DFT results

IrF3 in R-3c; DFT (r2SCAN); Ir 5d electron count per atom (filled states) 6.9; Ir 5d-band center vs. VBM (occupied states) -2.32 eV; F 2p electron count per atom (filled states) 5.5; F 2p-band center vs. VBM (occupied states) -6.08 eV
BiSc₆O₁₂ in #148; DFT (r2SCAN); O 2p electron count per atom (filled states) 4.9; occupied O 2p band center relative to the Fermi level -1.81 eV
Na₃Cr(BO₃)(PO₄) in #11; r2SCAN+U; O 2p electron count per atom (filled states) 5.1; O 2p-band center vs. VBM (occupied states) -3.11 eV
Ag₅Au₆Sb in #71; DFT (r2SCAN); Ag 4d electron count per atom (filled states) 9.9; occupied Ag 4d band center relative to the Fermi level -4.63 eV; Au 5d electron count per atom (filled states) 9.8; occupied Au 5d band center relative to the Fermi level -4.37 eV; Sb 5s electron count per atom (filled states) 1.9; occupied Sb 5s band center relative to the Fermi level -9.44 eV